DFT results

Compound; Space group; Theory; Result
Ta4CN; C2/m; DFT-r2SCAN; "square root of the per-axis mean-square displacement (MSD) of Ta at 298 K 0.050 Å; square root of the per-axis mean-square displacement (MSD) of C at 298 K 0.059 Å; square root of the per-axis mean-square displacement (MSD) of N at 298 K 0.060 Å"
RhSb; Pnma; DFT-r2SCAN; "square root of the per-axis mean-square displacement (MSD) of Rh at 298 K 0.076 Å; square root of the per-axis mean-square displacement (MSD) of Sb at 298 K 0.070 Å"
barium carbide; C2/c; DFT-r2SCAN; "square root of the per-axis mean-square displacement (MSD) of Ba at 298 K 0.128 Å; square root of the per-axis mean-square displacement (MSD) of C at 298 K 0.167 Å"
Sr10FeRu4O20; I4/m; r²SCAN+U; "square root of the per-axis mean-square displacement (MSD) of Sr at 298 K 0.081 Å; square root of the per-axis mean-square displacement (MSD) of Fe at 298 K 0.063 Å; square root of the per-axis mean-square displacement (MSD) of Ru at 298 K 0.053 Å; square root of the per-axis mean-square displacement (MSD) of O at 298 K 0.095 Å"